ordered Cd0.4Hg0.2Zn0.4Te (space group Cm), neutral Cd vacancy (V_Cd) (site 2 of 2), 30-atom simulation cell, with respect to the elemental phases / optB86b-vdW (remark: doubtful: it includes the strain energy of another functional's geometry) / E_form: 1.8 eV
Ge2Si9C (space group Cm), P substituting for Si (site 3 of 5), 1 in 36 / r2SCAN meta-GGA / unit-cell parameter a: 6.473 Å / length of lattice vector b: 11.24 Å / lattice parameter c: 6.464 Å / avg. dopant–NN distance (4 neighbors): 2.327 Å / volumetric strain based on volume per atom: -0.608 %
Ta3W2Mo (space group P2/m) / MACE-MPA-0 (machine-learned potential) / lowest optical phonon frequency at Γ (imaginary shown as negative): 97.00 cm⁻¹
(100) LaRhNiAl2 surface (space group P4/nmm), 6.4 Å slab / BEEF-vdW / vacuum work function: 3.9 eV
Sc2HfS4 (space group Cmmm) / HISS / electronic density of states near the Fermi level (within about 0.4 eV): 0.338 states/eV per atom
B11 TiAg / SOGGA / electronic density of states near the Fermi level (within about 0.4 eV): 0.582 states/eV per atom
AcBr2I (space group Cmcm), neutral interstitial Br (Br_i), 24-atom simulation cell, with respect to the elemental phases / rVV10 (remark: doubtful) / E_form: 1.2 eV
(100) Ba2CdSb2 surface (space group Cmc21), 7.3 Å slab / r2SCAN meta-GGA / E_surf: 0.7 J/m2
Y2Sc2GaN5 (space group R3m), Pb on the Sc site (Pb_Sc) (site 2 of 2), 1 of 6 replaced / r2SCAN+rVV10 (remark: doubtful: it includes the strain energy of another functional's geometry) / substitution energy: 7.1 eV
(100) Cs3TaO4 surface (space group I-42m), 9.2 Å slab / r2SCAN+D3(BJ)-ATM / ionisation energy: 4.6 eV
(100) MgZn2Te3 surface (space group I-4m2), 10.9 Å slab / DFT (PBEsol) / ionisation energy: 5.3 eV
Cu2GeSSe2 (space group Cmc21), (100) surface, 17.3 Å film / PET-OMat-S (machine-learned potential) / E_surf: 0.1 J/m2
NaIn2GaF6 (space group Fm-3m) / HSE06 hybrid DFT / theoretical largest gap near E_F: 4.189 eV / theoretical energy gap between occupied and unoccupied states: 4.189 eV
CaIrSn3 (space group I4mm) / DFT-LDA / theoretical energy band gap: 0.0 eV
PtNi5Al6 (space group P4/mmm), neutral Ni vacancy (site 3 of 3), 48-atom cell, from the pure elements / PET-OMat-S (machine-learned potential) / E_form: 1.2 eV
ordered In0.5Al0.5P0.5As0.5 (space group P-4m2), neutral As-on-P antisite (As_P), 32-atom supercell / r2SCAN meta-GGA / average nearest-neighbor outward relaxation at the defect site: 0.056 Å / largest atomic shift in the host crystal: 0.061 Å
TlFeSe2 (space group C2/m), (100) surface, 15.4 Å film / DFT-LDA (remark: not the ground state; doubtful: it includes the strain energy of another functional's geometry) / E_surf: 0.3 J/m2
FeCo4Ni2 (space group R3m) / MEAM (force field) / lowest optical phonon frequency at Γ (imaginary shown as negative): 67.05 cm⁻¹
NaAuO2 (space group Cmcm), Mg substituting for Au, 1 in 8 / r2SCAN meta-GGA / substitution energy: -3.8 eV
Ge2BiInTe5 (space group P3m1), Zn on the In site (Zn_In), 1 of 4 replaced / rVV10 / substitution energy: 0.0 eV
(100) SrTe2 surface (space group I4/mcm), 10.4 Å slab / HSE06 hybrid DFT / E_vac − E_CBM: 3.5 eV
(100) Mg2InBi surface (space group Pmmn), 8.0 Å slab / r2SCAN meta-GGA / average nearest-neighbor distance: 3.103 Å / vertical distance between the film's topmost and bottommost nuclei: 5.628 Å / shortest interatomic distance: 3.086 Å
InTe (space group R-3m), sheet, 1 layer / optB86b-vdW / ionisation energy: 5.5 eV
LaAuCu2, thin film exposing the (11-20) face, ~9 Å thick, indexed on the ordered crystal's axes, outermost Au replaced by Zn / DFT (PBEsol) (remark: doubtful) / electronic density of states near the Fermi level (within about 0.2 eV): 0.772 states/eV per atom